DFT results

Compound, Space group, System, Method, Remark, Result
LaYO3 (lanthanum yttrium oxide), P6/mmm, -, hybrid DFT (HSE06), -, formation energy -3.4 eV per atom
AtBrMg, C2/m, -, rVV10, -, bulk modulus 20 GPa
IrMo3, Pm-3n, "Bi-for-Mo substitution, 1-in-24 replacement", optB86b-vdW, -, density of states within about 0.4 eV of the Fermi level 1.053 states/eV per atom
MoPt9Cu2, P4/mmm, -, OFR2, -, density of states within about 0.4 eV of the Fermi level 0.983 states/eV per atom
Al16Ru7Ti6, Fm-3m, "neutral Al-site vacancy (13-fold site), calculated in a cell of 29 atoms", hybrid DFT (HSE06), -, density of states within about 0.4 eV of the Fermi level 0.397 states/eV per atom
BaO8P2Si, C2/m, "Br-for-O substitution (4-fold site), 1-in-24 replacement", DFT (PBEsol), doubtful: two programs disagree under PBEsol, substitution energy 5.0 eV
C5HfNb2Ti2, R3m, "neutral Hf-site vacancy, calculated in a cell of 40 atoms", OFR2, -, density of states within about 0.4 eV of the Fermi level 0.282 states/eV per atom
Co2Si2Zr, I4/mmm, "Al-for-Co substitution, 1-in-10 replacement", DFT (r2SCAN), -, substitution energy 1.1 eV
Au4Ba8Rh, R-3m, -, r2SCAN+SOC, -, density of states within about 0.4 eV of the Fermi level 0.719 states/eV per atom
HfTi3C4, Cmce, -, DFT (r2SCAN), -, density of states within about 0.4 eV of the Fermi level 0.226 states/eV per atom; energy of mixing from TiC and HfC in the P63/mmc structure 31.26 meV/atom
Cu2ZrS3, -, "Se substituting for S (next to 2 Cu and 2 Zr) in a sheet, 1 in 18", GAM, -, ionization potential 5.4 eV
SeTeZr, Cm, "freestanding sheet, 2-layer-thick film", r2SCAN+D3(BJ), -, density of states within about 0.2 eV of the Fermi level 0.128 states/eV per atom
Bi2ILaO4, P4/mmm, "Pb-for-Bi substitution, 1-in-8 replacement", DD-r2SCANH, "doubtful: the moment doesn't fit the electron count, so bands are partly filled on this k-mesh", theoretical widest gap near the Fermi level 2.204 eV; theoretical gap between filled and empty levels 0.000 eV; net spin moment of the cell 0.750 μB; largest spin moment on one atom 0.121 μB
Br2Cl4Cs2Sn, I4/mmm, "Te-for-Cl substitution, 1-in-16 replacement", hybrid DFT (HSE06), -, theoretical widest gap near the Fermi level 1.475 eV; theoretical gap between filled and empty levels 1.475 eV; net spin moment of the cell 1 μB; largest spin moment on one atom 0.546 μB
Ca2Ge2Pt, C2/m, "Pb-for-Ge substitution (4-fold site), 1-in-12 replacement", DFT (r2SCAN), -, lattice constant a 10.74 Å; lattice constant b 4.415 Å; lattice constant c 10.58 Å; mean distance from the doped site to its 4 nearest neighbours 2.819 Å; change in volume per atom 2.154 %
Co9MoTa2, P-3m1, -, DFT (PBEsol), -, lowest optical phonon at the zone centre (negative if imaginary) 101.2 cm⁻¹
CuTi3, Pm-3n, "neutral C at an interstitial site, Ti-rich environment, 32 atoms per supercell", r2SCAN+rVV10, doubtful: it includes the strain energy of another functional's geometry, formation energy 0.2 eV
Br4Cl2ReTl2, C2/m, -, SCAN+rVV10, not the ground state; doubtful: it includes the strain energy of another functional's geometry, formation energy -0.9 eV per atom
AtPSr2, R-3m, "S-for-P substitution, 1-in-7 replacement", hybrid DFT (HSE06), doubtful: it includes the strain energy of another functional's geometry, substitution energy -0.8 eV
C4Mg7Pd, Amm2, intermediate defect pair, MS1, -, interaction energy of the pair (negative for attraction) -0.700 eV
AuSc4Se3, P2/c, -, r2SCAN+SOC, -, density of states within about 0.4 eV of the Fermi level 0.520 states/eV per atom
Mg5Y, R32, -, DFT (PBEsol), -, volume 24 Å³ per atom
Sc2S3 (scandium sesquisulfide), -, freestanding sheet, DFT (r2SCAN), -, lattice constant a 3.734 Å; height between the outermost atoms 5.842 Å
AlHfRh, Pnma, -, DFT (PBEsol), -, elastic Debye temperature 268.4 K